Simulation summary

| Compound | System | Method | Remark | Reacting H-N distance at the transition state [Å] | Reacting Hf-O distance at the transition state [Å] | Reacting O-H distance at the transition state [Å] | Reacting Hf-N distance at the transition state [Å] |
|---|---|---|---|---|---|---|---|
| amorphous HfO2 with 6.7 OH/nm² | reaction O-H* + Hf(NMe2)4 → O-Hf(NMe2)3* + HNMe2 (Hf(NMe2)4 = tetrakis(dimethylamido)hafnium) at a full inhibitor layer of trimethoxy(propyl)silane (bound by Si(nPr)(OMe)3 + H* → SiC5H13O2* + CH4O; 2.5 per nm²), supercell area of 1.19 nm² | r2SCAN+rVV10 | an unconfirmed saddle; one patch of a glass that a learned potential made | 1.40 | 2.33 | 1.14 | 2.35 |